First-principles data

When Sr_Ba in BaSi2 (P6/mmm) (1 out of 12) is calculated with PBEsol, the a is 4.099 Å, the lattice parameter c is 4.983 Å, the mean distance between the dopant and its 12 nearest neighbours is 3.404 Å and the volumetric strain based on volume per atom is -0.713 %.

We ran r2SCAN on S_N (site 2 of 3) in Zr6CN5 (P-3m1) (20% S substitution) and found that its a is 3.300 Å, its lattice parameter c is 16.78 Å, its mean distance between the dopant and its 6 nearest neighbours is 2.672 Å and its volumetric strain based on volume per atom is 7.698 %.

We ran PBEsol on Au_Pd in PtPdSi (C2/m) (1 out of 8) and found that its a is 7.142 Å, its b lattice parameter is 3.925 Å, its lattice parameter c is 7.161 Å, its mean distance between the dopant and its 10 nearest neighbours is 2.714 Å and its volumetric strain based on volume per atom is 1.070 %.

We ran PBEsol on Bi substituting for V (site 2 of 2) in TiV3O8 (C2/m) (1 in 9) and found that its a is 9.240 Å, its b lattice parameter is 5.855 Å, its lattice parameter c is 4.587 Å, its mean distance between the dopant and its 6 nearest neighbours is 2.248 Å and its volumetric strain based on volume per atom is 5.407 %.

In the lab, MgCu4Sn (F-43m) shows a = 7.044 Å (cubic, ordered Cu2Mg (C15) type, X-ray diffraction). When C15b MgCu4Sn is calculated with PBE, the a is 7.089 Å.

When Sc_Zr in ordered Hf0.6Zr0.4N (R-3m) (16.7% Sc substitution) is calculated with PBEsol, the a is 3.191 Å, the lattice parameter c is 39.13 Å, the mean distance between the dopant and its 6 nearest neighbours is 2.256 Å and the volumetric strain based on volume per atom is -0.454 %.

When YSc2N3 (Cmcm) is calculated with PBE, the a is 11.49 Å, the b lattice parameter is 6.596 Å, the lattice parameter c is 4.678 Å, the D_calc is 4.138 g/cm³, the average nearest-neighbor distance ⟨dNN⟩ is 2.164 Å and the average distance from Sc to its 5 nearest neighbors is 2.226 Å.

When Ag_Cd in CdAl2HfO6 (P-3m1) (1 out of 4) is calculated with PBE, the a is 3.400 Å, the lattice parameter c is 11.47 Å, the mean distance between the dopant and its 6 nearest neighbours is 2.336 Å and the volumetric strain based on volume per atom is -0.172 %.

When Fe4RhCo3 (P4/mmm) is calculated with PBEsol, the a is 4.013 Å and the lattice parameter c is 5.729 Å.

When Ta_W (next to 5 S and 1 Te) in ordered WS1.25Te0.75 (Cm) (1 out of 8) is calculated with PBE+D3(BJ), the a is 26.27 Å, the b lattice parameter is 3.296 Å, the lattice parameter c is 5.666 Å, the mean distance between the dopant and its 6 nearest neighbours is 2.502 Å and the volumetric strain based on volume per atom is 0.448 %.

We ran PBE on Ge substituting for Si in willemite-II Si3N4 (I-43d) (1 in 12) and found that its a is 6.520 Å, its mean distance between the dopant and its 4 nearest neighbours is 1.857 Å and its volumetric strain based on volume per atom is 1.467 %.

We ran PBE on ordered Hf0.25Zr0.75O2 (P-42m) and found that its a is 5.111 Å, its lattice parameter c is 5.267 Å, its D_calc is 7.001 g/cm³, its average nearest-neighbor distance ⟨dNN⟩ is 2.071 Å and its average distance from Zr to its 4 nearest neighbors is 2.082 Å.

We ran PBE on Pb_Al (site 3 of 3) in ordered Ga0.25Al0.75As (P2/m) (1 out of 12) and found that its a is 6.180 Å, its b lattice parameter is 3.837 Å, its lattice parameter c is 6.609 Å, its mean distance between the dopant and its 6 nearest neighbours is 2.877 Å and its volumetric strain based on volume per atom is 3.248 %.

We ran PBE+D3(BJ) on W2Mo2Se7Te (P3m1) and found that its a is 3.301 Å and its lattice parameter c is 25.74 Å.

We ran PBE on CdZnSeTe (P3m1) and found that its a is 4.363 Å and its lattice parameter c is 14.42 Å.

When Au2Ag (Immm) is calculated with PBEsol, the a is 2.872 Å, the b lattice parameter is 4.088 Å, the lattice parameter c is 8.606 Å, the D_calc is 16.49 g/cm³, the average nearest-neighbor distance ⟨dNN⟩ is 2.864 Å and the shortest nearest-neighbor distance is 2.861 Å.

When ordered NbBr2.5Cl1.5 (Cm) is calculated with PBE+D3(BJ), the a is 12.15 Å, the b lattice parameter is 6.955 Å, the lattice parameter c is 8.618 Å, the D_calc is 4.205 g/cm³, the average nearest-neighbor distance ⟨dNN⟩ is 2.484 Å and the β (conventional cell) is 131.4 degrees.

When Cd substituting for Cu in KCuZrS3 (Cmcm) (1 in 6) is calculated with PBE, the a is 3.770 Å, the b lattice parameter is 14.43 Å, the lattice parameter c is 9.922 Å, the mean distance between the dopant and its 4 nearest neighbours is 2.478 Å and the volumetric strain based on volume per atom is 1.980 %.

When TaW3 (R-3m) is calculated with PBE, the a is 9.071 Å, the lattice parameter c is 2.785 Å, the D_calc is 18.39 g/cm³, the average nearest-neighbor distance ⟨dNN⟩ is 2.778 Å and the shortest nearest-neighbor distance is 2.778 Å.

When In_Ga (site 1 of 4) in Ga4TeSe2S (P3m1) (1 out of 16) is calculated with PBE+D3(BJ), the a is 3.835 Å, the lattice parameter c is 15.99 Å, the mean distance between the dopant and its 4 nearest neighbours is 2.707 Å and the volumetric strain based on volume per atom is 1.045 %.

When Sb_Te in Mo2SSe2Te (P3m1) (1 out of 4) is calculated with PBE+D3(BJ), the a is 3.299 Å, the lattice parameter c is 12.68 Å, the mean distance between the dopant and its 3 nearest neighbours is 2.775 Å and the volumetric strain based on volume per atom is -0.472 %.

We ran PBE on Hf_Ta in ordered Ta0.5Nb0.5Ru (P4/mmm) (1 out of 8) and found that its a is 3.074 Å, its lattice parameter c is 6.819 Å, its mean distance between the dopant and its 8 nearest neighbours is 2.728 Å and its volumetric strain based on volume per atom is 0.234 %.

When Zr_Ti in TiTaSi4 (C2) (1 out of 5) is calculated with r2SCAN, the a is 3.551 Å, the b lattice parameter is 13.90 Å, the lattice parameter c is 3.584 Å, the mean distance between the dopant and its 10 nearest neighbours is 2.724 Å and the volumetric strain based on volume per atom is 1.931 %.

We ran PBE on ordered LiCl0.75Br0.25 (R-3m) and found that its a is 3.707 Å, its lattice parameter c is 36.27 Å, its D_calc is 2.470 g/cm³, its average nearest-neighbor distance ⟨dNN⟩ is 2.608 Å and its shortest nearest-neighbor distance is 2.595 Å.